We ran DFT-PBEsol on rhombohedral La2ZnPtO6 (R-3, no. 148) and found that its θD from elastic constants is 356.7 K.
When orthorhombic V5Si (Cmmm, no. 65) is calculated with DFT-PBEsol, the θD from elastic constants is 458.5 K.
We ran DFT-PBEsol on CsCuS (Cmcm) and found that its θD from elastic constants is 140.3 K.
When trigonal LuLi2Ag3 (P-3m1, no. 164) is calculated with PET-OMAD-S (machine-learned potential), the θD from elastic constants is 195.9 K.
We ran DFT-PBEsol on orthorhombic Hf6Fe5Ni (Immm, no. 71) and found that its θD from elastic constants is 312.9 K.
When Y2Fe2CSi2 (C2/m) is calculated with DFT-PBEsol, the θD from elastic constants is 525.2 K.
We ran DFT (r2SCAN) on CrMn2C (Cmcm) and found that its θD from elastic constants is 677.3 K.
When Cs2K2Ta3BiO12 (Fmmm) is calculated with MACE-MPA-0 (machine-learned potential), the θD from elastic constants is 474.2 K.
We ran DFT-PBEsol on orthorhombic ZrIrSi (Pnma, no. 62) and found that its θD from elastic constants is 436.2 K.
When Ca2Pb3As3O12Br (P63/m) is calculated with DFT-PBEsol, the θD from elastic constants is 280.9 K.
We ran PET-OMat-S (machine-learned potential) on monoclinic Ag4TeSe3S2 (Cm, no. 8) and found that its θD from elastic constants is 191.5 K.
We ran DFT (r2SCAN) on monoclinic BaSrPdAg (C2, no. 5) and found that its θD from elastic constants is 171.5 K.
We ran DFT-PBEsol on orthorhombic IrRh2Al4 (Cmmm, no. 65) and found that its θD from elastic constants is 441.7 K.
We ran DFT-PBEsol on monoclinic AgCuSnTe3 (P2_1/m, no. 11) and found that its θD from elastic constants is 180.9 K.
When monoclinic K4AuBr2Cl (P2/m, no. 10) is calculated with PET-OMAD-S (machine-learned potential), the θD from elastic constants is 152.7 K.
When orthorhombic Nb5Ge (Cmmm, no. 65) is calculated with DFT-PBEsol, the θD from elastic constants is 265.4 K.
When monoclinic Ti10PdPt (C2/m, no. 12) is calculated with EAM (force field), the θD from elastic constants is 289.5 K.
We ran SevenNet-0+D3(BJ) (machine-learned potential) on monoclinic LaSbO4 (C2/c, no. 15) and found that its θD from elastic constants is 417.2 K.
When rhombohedral In5N3P2 (R3m, no. 160) is calculated with DFT-PBEsol, the θD from elastic constants is 308.7 K.
We ran DFT (r2SCAN) on triclinic FrAgSnCl5F (P1, no. 1) and found that its θD from elastic constants is 115.4 K.
When rhombohedral YAlCO (R-3m, no. 166) is calculated with DFT-PBEsol, the θD from elastic constants is 681.9 K.
When orthorhombic Ni2SnAs (Pmmn, no. 59) is calculated with DFT-PBEsol, the θD from elastic constants is 330.1 K.
We ran PET-OMat-S (machine-learned potential) on orthorhombic Ca2SiTe4 (Cmmm, no. 65) and found that its θD from elastic constants is 194.5 K.
When orthorhombic In2PAs (Pca2_1, no. 29) is calculated with PET-OMAD-S (machine-learned potential), the θD from elastic constants is 264.6 K.
When orthorhombic TaMn5 (Cmmm, no. 65) is calculated with PET-OMat-S (machine-learned potential), the θD from elastic constants is 393.9 K.
We ran DFT (r2SCAN) on MgAgO2 (Cmmm) and found that its θD from elastic constants is 440.0 K.
When orthorhombic Mo3Co5 (Cmmm, no. 65) is calculated with hybrid DFT (HSE06), the θD from elastic constants is 532.1 K.
When Ti2Au2AlIn (Amm2) is calculated with DFT-PBEsol, the θD from elastic constants is 298.8 K.
We ran DFT-PBEsol on monoclinic FeNb2O6 (C2/m, no. 12) and found that its θD from elastic constants is 442.2 K.
We ran DFT-PBEsol on monoclinic Sc2ZrS (C2/m, no. 12) and found that its θD from elastic constants is 303.8 K.
We ran PET-MAD-S 1.6 (machine-learned potential) on monoclinic LaY5P6 (C2/m, no. 12) and found that its θD from elastic constants is 404.1 K.
We ran EAM (force field) on monoclinic Cu4Ag4Al (Cm, no. 8) and found that its θD from elastic constants is 269.3 K.